Computed values

formula & space group & case & method & remark & result \\
\hline
tetragonal CdTe$_{6}$Zn$_{5}$ & P$\bar{4}$m2 & gallium on the zinc site (site 3 of 3), 1 in every 10 substituted & r2SCAN meta-GGA & doubtful & ΔE$_{sub}$ 1.26 eV \\
orthorhombic S$_{4}$VW & Pmma & two-dimensional (2D) nanosheet, 1-layer slab & r2SCAN meta-GGA & doubtful: it includes the strain energy of another functional's geometry & E$_{f}$ -0.92 eV atom⁻¹ \\
tetragonal Ga$_{4}$Pd$_{3}$PtSr$_{2}$ & P$\bar{4}$m2 & - & r2SCAN meta-GGA & - & average DOS within approximately ±0.4 eV of the Fermi level 0.479 states/eV per atom \\
tetragonal Al$_{2}$Co$_{2}$IrRhTi$_{2}$ & P$\bar{4}$m2 & - & DFT (PBEsol) & - & average DOS within approximately ±0.4 eV of the Fermi level 0.578 states/eV per atom; degree of spin polarisation around E$_{F}$ 30.32 %; largest single-site spin moment (m$_{max}$) 0.891 μ_B \\
monoclinic CoO$_{6}$RuSr$_{2}$ & C2/m & - & DFT (PBEsol) & - & average DOS within approximately ±0.4 eV of the Fermi level 0.567 states/eV per atom; degree of spin polarisation around E$_{F}$ 8.02 %; largest single-site spin moment (m$_{max}$) 1.287 μ_B \\
orthorhombic PRuTa & Pnma & iron on the ruthenium site, 1 in every 8 substituted & r2SCAN meta-GGA & - & ΔE$_{sub}$ 0.53 eV \\
triclinic SSe$_{2}$Te$_{2}$Zn$_{5}$ & P1 & - & r2SCAN meta-GGA & - & calculated width of the largest electronic gap close to E$_{F}$ 1.838 eV; calculated energy separation between the highest filled and lowest empty states 1.838 eV \\
Pd2P & Fm-3m & Pt substituting for Pd, 1 in 16 & DFT (PBEsol) & - & average DOS within approximately ±0.4 eV of the Fermi level 0.670 states/eV per atom \\
monoclinic Ge$_{6}$Si$_{5}$Sn & P2 & phosphorus on the germanium site (next to 3 Si and 1 Sn), 1 in every 12 substituted & r2SCAN meta-GGA & - & a-axis length 5.659 Å; lattice parameter b 5.616 Å; cell parameter along the c axis 8.822 Å; ⟨d⟩ from the doped site to its 4 NNs 2.407 Å; ΔV/V (per-atom volumes) -1.101 % \\
orthorhombic Cu$_{5}$GePt$_{2}$ & Pbam & - & DFT (PBEsol) & - & cell volume per atom 12.7 A^3/atom \\
La2AgSi3 & Fmmm & Ba substituting for La (next to 4 Ag and 8 Si), 1 in 8 & BEEF-vdW & doubtful: it includes the strain energy of another functional's geometry & ΔE$_{sub}$ 0.99 eV \\
hexagonal ordered Sn$_{0.5}$Ge$_{0.5}$ & P$\bar{6}$m2 & neutral copper interstitial, supercell of 36 atoms & HSE06 hybrid DFT & - & calculated energy separation between the highest filled and lowest empty states 0.000 eV \\